Calculated properties

amorphous InGaZnO4 of low density (5.53 g/cm³), O atom (bonded to 1 In, 1 Ga and 2 Zn; 3.44 Å from the defect) at interstitial H (charge -1; as a hydroxyl; nearest metals Zn at 2.6 Å, In at 2.8 Å, Ga at 2.9 Å, Ga at 2.9 Å and In at 3.1 Å) / r²SCAN (remark: such values missed their lab check; a learned potential made the glass; it may ionize in a larger cell; metals trap two of the electrons, and in HSE06 such forms are almost never as stable as charge +1) / quadrupole coupling C_Q of ¹⁷O -3.56 MHz / field-gradient asymmetry η 0.88